Simulation summary

When a single gas-phase pair of neutral Ar and Xe atoms (lowest electronic state found, head-on collision, by centre-of-mass energy) is calculated with scalar-relativistic Hartree-Fock (remark: the same calculation in r2SCAN missed its lab check on noble gases' repulsion below 80 eV), the distance of closest approach (at 1000 eV) is 0.604 Å and the distance of closest approach (at 3000 eV) is 0.4072 Å.
We ran HSE06 on r2SCAN geometries on an O atom (bonded to 2 In and 1 Ga; 3.11 Å from the defect) at an O vacancy holding one H (charge +1; as H on metal; the missing O was bonded to 2 In, 1 Ga and 1 Zn; nearest metals Ga at 1.8 Å, In at 2.2 Å, In at 2.3 Å, Zn at 2.4 Å and In at 3.6 Å) in amorphous phase of InGaZnO4 (270 K/ps quench) (remark: such values missed their lab check; a learned potential made the glass) and found that its quadrupole coupling C_Q of ¹⁷O is 4.45 MHz.
When Ge substituting for one Rh atom at a depth of 2.2 Å in Rh(111) is calculated with rev-vdW-DF2, the height of Ge above the clean surface's top atoms is -2.14 Å, the displacement of Ge from the lattice site is 0.01 Å, the distance from Ge to the nearest Rh is 2.63 Å, the Bader charge of Ge is 0.58 e and the largest displacement of a host atom is 0.02 Å.
When the reaction [RuCl2(CO)3]2(g) + 5/2 Si2H6(g) → Ru2Si3(s) + 2 SiCl2(g) + 6 CO(g) + 15/2 H2(g) is calculated with ωB97M-V with measured sublimation enthalpies and rev-vdW-DF2's formation energy of the solid (remark: this method missed its lab check), the reaction enthalpy at 298 K is -0.73 eV.
When Ga(H2NSO3)(H2O)5²⁺ (aq) (octahedral, singlet, ligand bound by 1 sulfuryl O; ligand, in any protonation state: sulfamate) is calculated with B3LYP-D4/C-PCM with no outer waters, the bond length from Ga to the ligand's sulfuryl O is 1.977 Å, the shortest bond length from Ga to water is 1.993 Å and the longest bond length from Ga to water is 2.007 Å.
When the gas-phase abstraction SnCl4 + H → SnCl3 + HCl is calculated with transition-state theory with Eckart tunneling on CCSD(T)//ωB97X-D3(BJ) (remark: this method's rates of abstraction were about tenfold off measurements; its basis overbinds saddles with such heavy atoms, so the barrier is probably too low), the log10 of the rate constant in cm³ molecule⁻¹ s⁻¹ (100 °C, high-pressure limit) is -14.8, the log10 of the rate constant in cm³ molecule⁻¹ s⁻¹ (200 °C, high-pressure limit) is -13.8, the log10 of the rate constant in cm³ molecule⁻¹ s⁻¹ (300 °C, high-pressure limit) is -13.1 and the log10 of the rate constant in cm³ molecule⁻¹ s⁻¹ (400 °C, high-pressure limit) is -12.6.
We ran r2SCAN meta-GGA on an O atom (bonded to 2 In and 2 Zn; 3.47 Å from the defect) at interstitial H (charge -1; as a hydroxyl; nearest metals Zn at 2.6 Å, In at 2.7 Å, In at 2.8 Å, Zn at 2.9 Å and In at 3.1 Å) in non-crystalline In-Zn oxide of metal composition In:Zn = 2:1 (remark: not checked against measurements; a learned potential made the glass; it may ionize in a larger cell; metals trap two of the electrons, and in HSE06 such forms are almost never as stable as charge +1; without the cell's charged background, about 0.2 eV higher per unit of positive charge; with the core hole its sign may differ) and found that its initial-state O 1s binding-energy shift (relative to its element's mean in the defect-free film) is -0.09 eV and its initial-state O 1s binding-energy shift (relative to the same atom without the defect) is 0.09 eV.
When the reaction SiHCl3(g) + H* → SiHCl2* + HCl(g) (exchange with a surface group; the two bonds swap partners) at a surface Ge atom next to Si on H-covered Si(001)-2×1 (2.36 nm² cell) is calculated with r2SCAN+rVV10 (remark: not checked against measurements), the adsorption energy before reaction (negative if bound) is -0.26 eV, the reaction energy (from the separated reactants to the separated products) is 0.47 eV, the reaction energy (from the separated reactants to the adsorbed products, before desorption) is 0.31 eV and the desorption energy of the gaseous product is 0.16 eV.
We ran r2SCAN on HSE06 geometries on N on O's site in HfZrO4 (space group Pc) (polar orthorhombic phase, Hf and Zr in alternate (001) planes, charge 0, spin 1/2, on the O site with 2 Hf and 1 Zr at a mean 2.11 Å, about C1 symmetry, nucleus: O with 2 Zr at 2.03 to 2.15 Å and 1 Hf at 2.13 Å, 2.82 Å from the atom with the most spin) (remark: this charge is never the stable one) and found that its quadrupole coupling eQVzz/h of ¹⁷O is 1.66 MHz and its net spin on the atom (in its Voronoi cell) is 0.025 electrons.
When the gas-phase ion-pair formation e⁻ + AlH(NMe2) → Al(NMe2)⁺ + H⁻ + e⁻ is calculated with ωB97M-V//ωB97X-D3(BJ) (remark: not checked against measurements; unsure, as CCSD(T) disagrees), the thermochemical threshold energy at 0 K is 8.56 eV.
When the band of the C-H stretch of CH bonded to three C (4 modes per cell) at the reacting site after the step C-H* + MoO2Cl2 → C-MoO2Cl* + HCl on diamond(111), with one H on each top C atom (0.9 nm² cell) is calculated with rev-vdW-DF2 (remark: the product may have lower forms), the harmonic wavenumber (intensity-weighted mean) is 2926 cm-1.
When interstitial O in amorphous In-Zn oxide (In:Zn = 1:1) (at a site where it rests at charge 0 as a peroxide ion, with O bonded to Zn at 2.08 Å, In at 2.18 Å, and O bonded to Zn at 1.96 Å, In at 2.19 Å, Zn at 2.36 Å) is calculated with r2SCAN meta-GGA (remark: a learned potential made the glass; not checked against measurements, and a related check on crystals missed; a single hole may be bound too weakly; one site in one model), the transition level below conduction band (0/-1) is 0.60 eV, the transition level below conduction band (-1/-2) is 0.54 eV, the transition level above valence band (0/-1) is 0.40 eV and the transition level above valence band (-1/-2) is 0.46 eV.
We ran optB88-vdW//rev-vdW-DF2 on CNH* → NH* + C* on Mo(321) (remark: not checked against measurements) and found that its reaction energy (each species adsorbed separately) is -0.77 eV.
We ran r2SCAN on r2SCAN+rVV10 geometries on intact adsorbed InMe3 on TiN(111) with a complete O monolayer at the would-be N positions and 1/3 ML of H bound to O (coverage 1.08 per nm²) (remark: an idealized termination) and found that its work function with the adsorbate is 4.10 eV.
We ran HSE06 on r2SCAN geometries on a Ga atom (bonded to 4 O; 3.67 Å from the defect) at interstitial H (charge -1; as H on metal; nearest metals Ga at 1.6 Å, Zn at 2.4 Å, Ga at 3.0 Å, Ga at 3.2 Å and Zn at 3.3 Å) in amorphous Ga-Zn oxide (Ga:Zn = 1:1) (remark: such values missed their lab check; a learned potential made the glass; usually not the lowest form at this charge) and found that its quadrupole coupling C_Q of ⁷¹Ga is 25.5 MHz.
When a W_Al center in NiAl (space group Pm-3m) (rich limits set by the pure elements or spontaneous vacancies, ignoring other compounds) is calculated with RPBE on r2SCAN geometries (remark: not checked against measurements), the solution energy (Ni-rich, W from bulk W) is 0.97 eV and the solution energy (Al-rich, W from bulk W) is 2.01 eV.